| Crystal | Symmetry | Case | Functional | Remark | Result |
|---|---|---|---|---|---|
| Co₂Fe | #15 | - | r2SCAN | - | near-Fermi-level density of states (DOS, window half-width ≈ 0.2 eV) 0.875 states/eV per atom; spin polarization near the Fermi level -72.57 %; maximum local spin moment 2.803 Bohr magnetons |
| Heusler ZrPd₂Al | - | - | LDA+SOC | - | near-Fermi-level density of states (DOS, window half-width ≈ 0.2 eV) 0.691 states/eV per atom; Fermi velocity averaged over the Fermi surface 3.951 10⁵ m/s |
| Y₃LuB₄ | #8 | ε_biax = +1.6% in the (001) plane, all other strains zero | r2SCAN+SOC | - | near-Fermi-level density of states (DOS, window half-width ≈ 0.2 eV) 0.586 states/eV per atom |
| Sr₂AuZn | #160 | - | HSE06 | - | near-Fermi-level density of states (DOS, window half-width ≈ 0.2 eV) 0.605 states/eV per atom; Fermi velocity averaged over the Fermi surface 5.937 10⁵ m/s |
| ZrAl3-type Pd₃In | - | - | r2SCAN+SOC | doubtful: the average over energy may be far from the value at the Fermi level itself, and can even change the other way | near-Fermi-level density of states (DOS, window half-width ≈ 0.2 eV) 0.300 states/eV per atom |
| W₃V | #225 | - | LDA | - | near-Fermi-level density of states (DOS, window half-width ≈ 0.2 eV) 0.425 states/eV per atom; Fermi velocity averaged over the Fermi surface 7.553 10⁵ m/s; orientationally averaged unscreened plasma frequency 7.471 eV; direction-averaged ρλ 8.053 10⁻¹⁶ Ω m² |
| VPt | #221 | keeping the VRu lattice | OFR2 | doubtful | near-Fermi-level density of states (DOS, window half-width ≈ 0.2 eV) 1.543 states/eV per atom; Fermi velocity averaged over the Fermi surface 3.412 10⁵ m/s; spin polarization near the Fermi level 41.99 % |
| Ce₂NBi | #129 | - | r2SCAN | - | near-Fermi-level density of states (DOS, window half-width ≈ 0.2 eV) 1.294 states/eV per atom; spin polarization near the Fermi level 93.73 %; maximum local spin moment 0.915 Bohr magnetons |